| compound | space group | case | theory | cell volume per atom [Å3/atom] |
|---|---|---|---|---|
| Mg6NPSb2 | Fm-3m, No. 225 | - | DFT-PBEsol | 19.2 |
| Cs2PbCl2At2 | I4/mmm, No. 139 | P = 1.5 GPa | HSE12s | 42.1 |
| WRuSiGe3 | Amm2, No. 38 | - | LAK | 14.9 |
| BeInAlSe4 | I-4 | - | BEEF-vdW | 25.1 |
| lanthanum thallium selenide (LaTlSe2) | R-3m, No. 166 | - | SevenNet-l3i5 (machine-learned potential) | 32.8 |
| RuSbAs | Pmn21, No. 31 | - | DFT-PBEsol | 18.7 |
| K3In2Br5 | I4/mmm | - | DFT-r2SCAN | 36.2 |
| calcium silver selenide (CaAg2Se2) | P-3m1, No. 164 | - | DFT-HSE06 | 23.4 |